Simulation summary

transition-state theory on r²SCAN+rVV10 run on clean (110) surface of tungsten, reaction C5H13O2Si* + H2 → C5H14O2Si + H* at a full inhibitor layer of trimethoxy(propyl)silane (bound by Si(nPr)(OMe)3 → SiC5H13O2* + CH2O* + ½ H2; 2.0 per nm²), 10 Pa gas pressure, 1.48 nm² cell (remark: this method missed its lab check on layers' densities and losses; a higher saddle may lie on the way; the reference surface relaxed to a lower form) finished: log10 of the prefactor of the reaction from the adsorbed state in s⁻¹ (250 °C) = 8.5, log10 of the rate constant of the reaction from the adsorbed state in s⁻¹ (250 °C) = 11.1, log10 of the reverse rate constant in s⁻¹ (250 °C) = 12.3, log10 of the reaction probability per collision (250 °C) = -7.8
DD-PBE0 on HSE06 geometries run on diamond cubic Si (space group Fd-3m), Ge-vacancy pair (GeSi–VSi), charge -1, spin 3/2, about C3v symmetry, nucleus: Si with 4 Si at 2.36 to 2.37 Å, 3.94 Å from the atom with the most spin, mean of 6 alike (remark: the ground state is unsure; the isotropic part lacks core polarization) finished: isotropic ²⁹Si hyperfine coupling a = -8.09 MHz, axial ²⁹Si hyperfine coupling b (A∥ = a + 2b) = -1.40 MHz
binary-encounter-Bethe (BEB) theory on Hartree-Fock orbitals with an ωB97M-V threshold run on gaseous SnEt3, name: triethyltin (remark: not checked against measurements) finished: total electron-impact ionization cross section at 50 eV = 20.4 Å², total electron-impact ionization cross section at 70 eV = 21.2 Å², total electron-impact ionization cross section at 100 eV = 20.3 Å², total electron-impact ionization cross section at 200 eV = 15.6 Å², total electron-impact ionization cross section at 500 eV = 8.96 Å², total electron-impact ionization cross section at 1000 eV = 5.38 Å²
r²SCAN-D4//ωB97X-D3(BJ) run on gas-phase dissociative ionization e⁻ + ZnMe(hmds) → ZnMe + hmds⁺ (rearranged) + 2 e⁻, hmds: bis(trimethylsilyl)amido (remark: not checked against measurements) finished: thermochemical threshold energy at 0 K = 9.65 eV